At the r²SCAN+rVV10 level, a shorted capacitor of wurtzite Al0.75Y0.25N (0001) between Zr(0001) electrodes (8 cation planes thick, ordered alloy with zigzag chains of the rarer cation, hcp Zr strained to fit the film, single domain, at the interface that the polarization points toward) (remark: not checked against measurements; an interface reacted) shows an areal density of N(film)–Zr(electrode) contacts of 2.7 per nm², a shortest N(film)–Zr(electrode) distance of 2.29 angstrom, an average length of interfacial contacts between N atoms of the film and Zr atoms of the electrode of 2.29 angstrom, an areal density of Al(film)–Zr(electrode) contacts of 24.2 per nm², a shortest Al(film)–Zr(electrode) distance of 2.90 angstrom and an average length of interfacial contacts between Al atoms of the film and Zr atoms of the electrode of 3.09 angstrom.